DFT results

Formula, Space group, Theory, Result
KNpO2(CO3), P63/mmc, r²SCAN+U, mean Bader basin volume (K) 19.1 Å³; mean Bader basin volume (Np) 15.7 Å³; mean Bader basin volume (C) 3.0 Å³; mean Bader basin volume (O) 15.1 Å³
CrV3Se6, R3, r2SCAN meta-GGA, mean Bader basin volume (Cr) 10.9 Å³; mean Bader basin volume (V) 10.6 Å³; mean Bader basin volume (Se) 26.4 Å³
K3LuP2, Ibam, r²SCAN+rVV10, mean Bader basin volume (K) 25.5 Å³; mean Bader basin volume (Lu) 17.1 Å³; mean Bader basin volume (P) 50.8 Å³
PdAu2F8, P21/c, r2SCAN meta-GGA, mean Bader basin volume (Pd) 14.6 Å³; mean Bader basin volume (Au) 17.2 Å³; mean Bader basin volume (F) 13.6 Å³
Sc2I2Br, C2/m, r²SCAN+rVV10, mean Bader basin volume (Sc) 17.0 Å³; mean Bader basin volume (I) 46.1 Å³; mean Bader basin volume (Br) 34.9 Å³
UHICl, R3m, r²SCAN+rVV10, mean Bader basin volume (U) 20.6 Å³; mean Bader basin volume (H) 7.6 Å³; mean Bader basin volume (I) 40.8 Å³; mean Bader basin volume (Cl) 29.9 Å³
PdPuOTe2, P4/nmm, r2SCAN meta-GGA, mean Bader basin volume (Pd) 18.6 Å³; mean Bader basin volume (Pu) 18.6 Å³; mean Bader basin volume (O) 11.6 Å³; mean Bader basin volume (Te) 31.1 Å³
OsSe2Cl12, Fdd2, r²SCAN+rVV10, mean Bader basin volume (Os) 13.6 Å³; mean Bader basin volume (Se) 14.5 Å³; mean Bader basin volume (Cl) 27.8 Å³
EuHI, P4/nmm, r²SCAN+rVV10, mean Bader basin volume (Eu) 20.6 Å³; mean Bader basin volume (H) 10.0 Å³; mean Bader basin volume (I) 43.1 Å³
Ca4ZnGa2, R-3m, r2SCAN meta-GGA, mean Bader basin volume (Ca) 16.9 Å³; mean Bader basin volume (Zn) 29.8 Å³; mean Bader basin volume (Ga) 48.4 Å³
V3W2Si3, Ibam, r2SCAN meta-GGA, mean Bader basin volume (V) 10.2 Å³; mean Bader basin volume (W) 15.9 Å³; mean Bader basin volume (Si) 14.9 Å³
InAlMoO6, P42nm, r2SCAN meta-GGA, mean Bader basin volume (In) 11.3 Å³; mean Bader basin volume (Al) 3.2 Å³; mean Bader basin volume (Mo) 8.4 Å³; mean Bader basin volume (O) 12.5 Å³
Mn5Rh6As, Immm, r2SCAN meta-GGA, mean Bader basin volume (Mn) 10.4 Å³; mean Bader basin volume (Rh) 16.9 Å³; mean Bader basin volume (As) 14.0 Å³
BaCu4Sb2, R-3m, r2SCAN meta-GGA, mean Bader basin volume (Ba) 28.7 Å³; mean Bader basin volume (Cu) 14.1 Å³; mean Bader basin volume (Sb) 29.3 Å³
RhPd6Pt, P4/mmm, r2SCAN meta-GGA, mean Bader basin volume (Rh) 14.8 Å³; mean Bader basin volume (Pd) 14.6 Å³; mean Bader basin volume (Pt) 17.0 Å³
GaGeCl, Cmcm, r²SCAN+rVV10, mean Bader basin volume (Ga) 17.4 Å³; mean Bader basin volume (Ge) 24.3 Å³; mean Bader basin volume (Cl) 30.6 Å³